Calculated properties

Task: estimate the r²SCAN result for ScZrPt2 (Fm-3m, No. 225).
Answer: net magnetization 0.00 μB/atom

Task: estimate the r2SCAN+rVV10 result for BaSr4O5 (R-3m).
Answer: net magnetization 0.00 μB/atom

Task: estimate the r²SCAN result for HoNiSi2 (Immm, No. 71) (remark: 4f moments left out).
Answer: net magnetization 0.00 μB/atom

Task: estimate the r²SCAN result for Ni5Be4Si2 (Immm).
Answer: net magnetization 0.00 μB/atom

Q: What does HSE06 give for Mg2Sc2Ti2O9 (P-3c1, No. 165)?
A: The net magnetization is 0.00 μB/atom.

Task: estimate the HSEsol result for Cs15LiPd8I16Cl32 (C2).
Answer: net magnetization 0.00 μB/atom

Q: What does r2SCANh give for Ag3VS4 (I-42m)?
A: The net magnetization is 0.00 μB/atom.

Q: What does r2SCAN+rVV10 give for Ta2Ni10BiSe3 (Amm2)?
A: The net magnetization is 0.00 μB/atom.

Q: What does HSE06 give for orthorhombic ZnTa2O6?
A: The net magnetization is 0.00 μB/atom.

Task: estimate the r2SCAN+rVV10 result for Sn2GeS3 (Pmn21, No. 31).
Answer: net magnetization 0.00 μB/atom

Task: estimate the r2SCAN+rVV10 result for Ba5Bi2Te2 (R-3m, No. 166).
Answer: net magnetization 0.00 μB/atom

Task: estimate the r²SCAN result for ordered SrSn0.5Si0.5N2 (I-4, No. 82).
Answer: net magnetization 0.00 μB/atom

Task: estimate the r²SCAN result for L12 Ni3Pt (Pm-3m, No. 221).
Answer: net magnetization 0.72 μB/atom
Experiment gives it a saturation moment per atom of 0.415 μB (Cu3Au type, 0 K, ordered state).

Q: What does r²SCAN give for Fe4AlB4 (Immm, No. 71)?
A: The net magnetization is 0.76 μB/atom.

Q: What does r2SCAN+rVV10 give for LiCuSiS3 (P21, No. 4)?
A: The net magnetization is 0.00 μB/atom.

Task: estimate the r2SCAN+U result for NiAl4GeO9 (Cc, No. 9).
Answer: net magnetization 0.00 μB/atom